Compound; System; Functional; Remark; Surface stress f along the 4.97 Å cell axis (f > 0 for tension) [N/m]; τ⊥ (surface stress normal to the 4.97 Å cell edge, tension positive) [N/m]; Absolute off-diagonal component of the surface stress tensor, with one axis along the 4.97 Å cell edge [N/m]
freestanding (11-20)-oriented film of wurtzite AlN (P63mc, 10 cation layers thick); unpassivated; r²SCAN+rVV10; not checked against measurements; -0.79; -0.78; 0.00